Calculated properties

At the a learned potential, on a structure that it relaxed and DFT didn't level, epsilon-Ti$_2$N (P4$_2$/mnm) (partner: Ni(111), face: (0 0 1)) shows a work of adhesion to Ni(111) from a machine-learning potential (structure relaxed with the potential, not with DFT) of 4.01 J m-2, a W$_{ad}$/W$_{coh}$ with Ni(111) (MLIP energies and geometry, not DFT-relaxed) of 0.84 and a MLIP interfacial energy with Ni(111) (MLIP-relaxed geometry, no DFT relaxation) of 1.57 J m-2.